- I-AuBr (I41/amd), temperature: 300, carriers: electrons, doping: 19: strained cells' stresses (r²SCAN+D4) longitudinal modulus, as AMSET was given it 21 GPa
- CuGeSc (P6̄2m): r²SCAN+rVV10 width of the hyperbolic range of photon energy 0.00 eV, chroma C* 2, lightness L* 75, redness a* 0.00, yellowness b* 2, least plasma energy over polarisations 1.51 eV
- tetragonal lead titanate (P4mm): DFT-PBEsol energy of formation -2.38 eV per atom [experimental value: formation enthalpy -1198.7 kJ/mol (macedonite, 298.15 K)]
- orthorhombic strontium bismuth tantalate (Cmc2₁): DFT-r2SCAN density-of-states mass of the electrons 1.19 mₑ, electron mass in the lightest direction 0.36 mₑ, electrons' distance to the next band at their edge 0.07 eV, density-of-states mass of the holes 9.14 mₑ, hole mass in the lightest direction 2.90 mₑ, hole mass in the heaviest direction 6.90 mₑ